HSE06 hybrid DFT run on MoHgInF6 (P312) finished: calculated bandgap = 1.89 eV
HSE06 hybrid DFT run on MgCd₃S₂Se₂ (R3m) finished: E_f = -0.83 eV per atom